Calculated properties

MS-B86bl run on RbAg3Se2 in No. 12 (remark: doubtful: it includes the strain energy of another functional's geometry) finished: E_form = -0.39 eV/atom
vdW-DF-C09 run on Hf2Ni3Cu4 in No. 12, (001) facet, 6.0 Å thick film finished: work function = 4.77 eV
GGA-PBEsol run on Sr3MgAg8 in No. 8, neutral Mg on the Sr site (MgSr) (next to 12 Ag, 3 Mg and 1 Sr), cell size N_atoms = 36 finished: density of states within about 0.4 eV of the Fermi energy = 0.475 states/eV per atom
GGA-PBEsol run on Li2MnTeO6 in R3, Nb substituting for Te, 1 in 4 finished: total spin magnetic moment of the cell = 11 μB, largest local spin magnetic moment μ_spin = 2.425 μB
BEEF-vdW run on Zr2Pd2Ag2InAl in No. 115, Pb-for-In substitution (PbIn), 1-in-4 replacement finished: density of states within about 0.4 eV of the Fermi energy = 0.392 states/eV per atom
PET-OMat-S (machine-learned potential) run on CePd2Al7In in No. 8 finished: V/N = 18.6 Å3/atom
BEEF-vdW run on La2PtSn2 in C2/m, (010) surface, 4.6 Å film finished: work function = 3.18 eV
r²SCAN run on Y2CuAl7 in No. 99, neutral Al vacancy defect (VAl) (site 1 of 5), 30 atoms per supercell, pure elements as reference finished: energy of formation = 0.72 eV